Q: What does DFT (PBEsol) give for an Al interstitial in ZnInGaO4 (IGZO) in R3m (ordered structure, +3 charge state) (remark: its small supercell probably lowers the symmetry)?
A: The distance from Al to O (the nearest O) is 1.78 Å, the stretching force constant between Al and O (the nearest O) is 13.3 eV/Å², the distance from Al to O (the 2nd nearest O) is 1.84 Å, the stretching force constant between Al and O (the 2nd nearest O) is 8.2 eV/Å², the distance from Al to O (the 3rd nearest O) is 1.86 Å and the stretching force constant between Al and O (the 3rd nearest O) is 7.5 eV/Å².

Q: What does HSE06 hybrid DFT give for near-interface O interstitial in the m-HfO2(001)/a-SiO2 stack (a-SiO2, 5.2 Å from interface 2, bonding 1 O + 2 Si (charge +1) / 2 Si (charge -2)) (remark: one site in one model; this method missed its lab check)?
A: The effective correlation energy U (charge 0) is 3.18 eV.